tantalum vanadium oxide (TaVO₅) (Cm) was studied in DFT-PBE (remark: doubtful), where its CBM effective mass equals 2.82 m0. rhodium telluride (Rh₃Te₈) (R3̄) ([11̄00] axis strained uniaxially by -1.5%) was studied in DFT-PBEsol, where its average volume per atom equals 23.6 Å³ per atom. Within DFT-r2SCAN, HfAl3 (Pm-3m) (on the lattice of HfRh3) (remark: doubtful) is found to have an average Fermi velocity of 8.377 10⁵ m/s. Within DFT-PBE, zinc-blende MgSe (F4̄3m) is found to have an average volume per atom of 26.9 Å³ per atom. Within DFT-PBE, cesium bismuth fluoride (CsBiF₆) (R3̄) (+1% (0001) biaxial strain, out-of-plane dimension fixed) is found to have an elastic strain energy of -0.368 meV atom⁻¹ and a mean in-plane stress σ∥ (positive = tensile) of 0.223 GPa. Within DFT-PBEsol, cubic CdS (F4̄3m) is found to have a computed min. direct gap of 0.971 eV. Measurements on it find a band gap of 2.4 eV (sphalerite). Within HSE06@PBE, ZrO2 (C2/m) is found to have a computed band-gap energy of 6.35 eV. Measurements on ZrO2 (phase not stated) find a band gap of 5.8 eV (indirect). Within PBE+D3, sodium beryllium sulfide (Na₂Be₃S₄) (P6̄m2) is found to have a computed min. direct gap of 2.462 eV.